DFT results

Compound & Case & Method & Remark & IR intensity per cell from the dynamic dipole normal to the surface [km/mol] \\
\hline
H-terminated Si(100)-(2×1) (one H per dimer atom) & band of the antisymmetric deformation of CH3 bonded to C (2 modes per cell) at the reacting site after the step Si-H* + Si(nPr)(OMe)3 → Si-Si(nPr)(OMe)2* + MeOH, in-plane cell area of 1.2 nm² & r2SCAN+rVV10 & not checked against measurements; this method's intensities are noisy on Si and Ge, and weak ones by twofold or more; the product may have lower forms & 4.4 \\
β-Si3N4(0001) with 6.0 NH2 and 6.0 NH per nm² & band of the Si-C stretch of CH3 bonded to Si (mixed with the skeletal bend at Si bonded to C and three N; the higher in wavenumber of 2 such; one mode per cell) at the reacting site after the step N-H* + SiMe2(NMe2)2 → N-SiMe(NMe2)2* + CH4, 1.5 nm² cell & rev-vdW-DF2 & not checked against measurements; the product may have lower forms & 1.1 \\
a-SiO$_2$ with 4.1 surface OH sites per nm² & band of the bend of OH bonded to Si (mixed with the Si-O stretch of OH bonded to Si; motion of the slab's own bonds; the lower in wavenumber of 2 such; one mode per cell) at the reacting site before the step O-H* + SiHCl3 → O-SiHCl2* + HCl, in-plane cell area of 1.5 nm² & rev-vdW-DF2 & not checked against measurements; one small patch, and a learned potential made the glass; less sure, as it couples to atoms that were held & 20 \\
hydroxylated α-Al2O3(0001), with 15.3 bridging OH per nm² & band of the O-H stretch of OH bonded to two Al (the higher in wavenumber of 2 such; one mode per cell) at the reacting site before the step O-H* + SiH3(NSi2H6) → O-SiH3* + disilazane, 1.4 nm² cell & rev-vdW-DF2 & not checked against measurements & 10 \\
hydroxylated monoclinic HfO$_2$($\bar{1}$11) with terminal and bridging OH densities of 2.3 and 2.3 nm⁻² respectively & band of the symmetric Hf-O stretch of OH bonded to two Hf (mixed with the symmetric Hf-O stretch of O bonded to two Hf; skeletal bend at Hf bonded to two Cl and three O; one mode per cell) at the reacting site before the step (O)2HfCl2* + H2O → (O)2HfCl(OH)* + HCl (earlier: HfCl4 binds at O-H and loses Cl as HCl, then the grafted group loses Cl as HCl to another O-H), in-plane cell area of 1.3 nm² & r2SCAN+rVV10 & not checked against measurements; less sure, as it couples to atoms that were held & 0.2 \\
bare Ge(100), with buckled dimers (p(2×2)) & band of the Ge-Cl stretch of Cl bonded to Ge (one mode per cell) at the reacting site after the step HfCl4 → HfCl3* + Cl*, 1.3 nm² cell & rev-vdW-DF2 & not checked against measurements; the product may have lower forms & 4.7 \\